DFT results

- ZrSnS2Se2 [Cm], neutral Sn-on-Zr antisite (site 2 of 2), 24-atom cell, from the pure elements: LDA defect formation enthalpy ΔHf 3.41 eV
- La2Ni3AuAs4 [P-4m2], neutral As vacancy (site 3 of 3), 40-atom cell, from the pure elements: PBEsol defect formation enthalpy ΔHf 1.32 eV
- MnKCl3 [P21/m], neutral K vacancy (V_K), vs. pure elements, 30 atoms/cell: PBEsol (remark: not the ground state) defect formation enthalpy ΔHf 3.70 eV
- PtSeTe [P3m1], neutral Pt interstitial, 45-atom cell, from the pure elements: HSE06+D3(BJ) (remark: doubtful: it includes the strain energy of another functional's geometry) defect formation enthalpy ΔHf 0.81 eV
- Ag2Pd9Pt [P4/mmm], neutral Ag on the Pd site (Ag_Pd) (site 2 of 4), vs. pure elements, 24 atoms/cell: PBEsol defect formation enthalpy ΔHf -0.06 eV
- ZnGa5O8 [I-4m2], neutral H interstitial, 28-atom cell, from the pure elements: SevenNet-l3i5 (machine-learned potential) defect formation enthalpy ΔHf 0.87 eV
- ordered Zr0.75Ti0.25Se0.25Te1.75 [P3m1], neutral Ti on the Te site (Ti_Te) (site 6 of 7), vs. pure elements, 36 atoms/cell: PET-OMat-S (machine-learned potential) (remark: doubtful: it includes the strain energy of another functional's geometry) defect formation enthalpy ΔHf 2.84 eV
- CuPd2As [Fm-3m], neutral Pd on the As site (Pd_As), vs. pure elements, 32 atoms/cell: MACE-MPA-0 (machine-learned potential) defect formation enthalpy ΔHf -0.11 eV